Calculated properties

Q: What does GGA-PBEsol give for MgHg₂Zn₃S₆ (P3m1) (at 2 GPa) (remark: without LO-TO splitting)?
A: The ω_max(Γ) is 396 1/cm.

Task: estimate the MACE-MPA-0 (machine-learned potential) result for NiWF6 (R-3) (remark: without LO-TO splitting).
Answer: ω_max(Γ) 592 1/cm

Q: What does r²SCAN give for MgPd₂Sn (Fm3̄m) (remark: without LO-TO splitting)?
A: The ω_max(Γ) is 242 1/cm.

Task: estimate the r²SCAN result for CaMg₂P₂ (P3̄m1) (-3.6% uniaxial strain along [0001]) (remark: without LO-TO splitting).
Answer: ω_max(Γ) 328 1/cm

Q: What does r²SCAN give for NaAgHgGeSSe₃ (P1) (-2% biaxial strain in the (010) plane) (remark: without LO-TO splitting)?
A: The ω_max(Γ) is 368 1/cm.

Q: What does GGA-PBEsol give for Cu₂ZnGa₂Se₅ (Cm) (remark: without LO-TO splitting)?
A: The ω_max(Γ) is 262 1/cm.

Q: What does r²SCAN give for Al₄P₃As (R3m) (at 2 GPa) (remark: without LO-TO splitting)?
A: The ω_max(Γ) is 477 1/cm.

Q: What does LDA give for α-MnSe (Fm-3m) (remark: not the ground state; without LO-TO splitting)?
A: The ω_max(Γ) is 204 1/cm.

Q: What does r²SCAN give for Li₅CuO₄ (C2/m) (-0.5% biaxial strain in the (100) plane) (remark: without LO-TO splitting)?
A: The ω_max(Γ) is 656 1/cm.

Q: What does r²SCAN give for ScBiS₂ (C2/c) (-0.8% uniaxial strain along [010]) (remark: without LO-TO splitting)?
A: The ω_max(Γ) is 357 1/cm.

Task: estimate the CHGNet 0.3.0 (machine-learned potential) result for FeNi₂Te₄ (C2/m) (+2% biaxial strain in the (001) plane) (remark: without LO-TO splitting).
Answer: ω_max(Γ) 189 1/cm

Q: What does HSE give for InGa4PAs4 (R3m) (-0.75% biaxial strain in the (0001) plane) (remark: without LO-TO splitting)?
A: The ω_max(Γ) is 367 1/cm.

Task: estimate the CHGNet 0.3.0+D3(BJ) (machine-learned potential) result for 1T-tin diselenide (remark: doubtful: it relaxed to a cell whose proportions differ from the given one's by over 8%; without LO-TO splitting).
Answer: ω_max(Γ) 171 1/cm

Task: estimate the LDA result for MgYPdAu (F4̄3m) (remark: without LO-TO splitting).
Answer: ω_max(Γ) 231 1/cm

Task: estimate the PET-MAD-S 1.6 (machine-learned potential) result for HgZnS2 (Pna21) (-1% biaxial strain in the (001) plane) (remark: without LO-TO splitting).
Answer: ω_max(Γ) 322 1/cm

Q: What does GGA-PBEsol give for HfNi₃ (Pm3̄m) (remark: without LO-TO splitting)?
A: The ω_max(Γ) is 244 1/cm.

Task: estimate the r2SCAN+D3(BJ) result for K₄H₂ClBr (P2/m) (remark: without LO-TO splitting).
Answer: ω_max(Γ) 641 1/cm

Task: estimate the r²SCAN result for GaPOS3 (P1) (-1.2% uniaxial strain along [001]) (remark: without LO-TO splitting).
Answer: ω_max(Γ) 976 1/cm

Task: estimate the PET-OMat-S (machine-learned potential) result for KNaTl2Si2 (P4mm) (remark: without LO-TO splitting).
Answer: ω_max(Γ) 207 1/cm

Task: estimate the HSE12s result for SrIrGe₂ (R3̄m) (+1.5% biaxial strain in the (0001) plane) (remark: without LO-TO splitting).
Answer: ω_max(Γ) 191 1/cm

Q: What does r²SCAN give for C₇Si (R3m) (remark: without LO-TO splitting)?
A: The ω_max(Γ) is 1286 1/cm.

Q: What does r²SCAN give for Ca3MgCu2 (P4/mmm) (+1% biaxial strain in the (100) plane) (remark: without LO-TO splitting)?
A: The ω_max(Γ) is 203 1/cm.

Q: What does GGA-PBEsol give for GeSi₁₀C (P3m1) (-2% biaxial strain in the (0001) plane) (remark: without LO-TO splitting)?
A: The ω_max(Γ) is 717 1/cm.

Q: What does PET-MAD-S 1.6 (machine-learned potential) give for Ta7Pt (I4/mmm) (-1.5% uniaxial strain along [100]) (remark: without LO-TO splitting)?
A: The ω_max(Γ) is 170 1/cm.

Q: What does PET-OMat-S+D3(BJ) (machine-learned potential) give for NaInI4 (I-4) (remark: without LO-TO splitting)?
A: The ω_max(Γ) is 182 1/cm.

Q: What does HSE give for Hf₂Sn (I4/mmm) (remark: without LO-TO splitting)?
A: The ω_max(Γ) is 160 1/cm.

Task: estimate the HSE result for TiIr (Pmma) (remark: without LO-TO splitting).
Answer: ω_max(Γ) 274 1/cm

Q: What does r²SCAN give for FrK3F4 (Cmmm) (remark: without LO-TO splitting)?
A: The ω_max(Γ) is 279 1/cm.

Task: estimate the SevenNet-0 (machine-learned potential) result for Na₂CdPbO₄ (I4̄2m) (remark: without LO-TO splitting).
Answer: ω_max(Γ) 523 1/cm

Q: What does GGA-PBEsol give for ScZrRuCo (P4mm) (+2.4% biaxial strain in the (100) plane) (remark: without LO-TO splitting)?
A: The ω_max(Γ) is 286 1/cm.

Task: estimate the r²SCAN result for FeCo₂Ga (Fm3̄m) (-0.75% uniaxial strain along [111]) (remark: without LO-TO splitting).
Answer: ω_max(Γ) 276 1/cm

Q: What does GGA-PBEsol give for SnB₂TiO₆ (R3̄) (+1.6% biaxial strain in the (11-20) plane, other dimensions held) (remark: without LO-TO splitting)?
A: The ω_max(Γ) is 1190 1/cm.